{"compound": "fluorite-type cobalt disilicide", "system": "-1.5% (111) biaxial strain", "method": "r2SCAN", "remark": "doubtful", "E(ε) − E(0) [meV atom⁻¹]": 6.606}
{"compound": "Sn3S5Se", "space_group": "P3m1, #156", "method": "LDA", "bulk modulus K [GPa]": 41}
{"compound": "AlGa2N3", "space_group": "C2/c, #15", "method": "LDA", "remark": "doubtful: it includes the strain energy of another functional's geometry", "ΔHf [eV atom⁻¹]": -0.94}
{"compound": "InGaAlN3", "space_group": "Cm", "method": "MACE-MPA-0 (machine-learned potential)", "remark": "without LO-TO splitting", "ω_max(Γ) [cm^-1]": 679}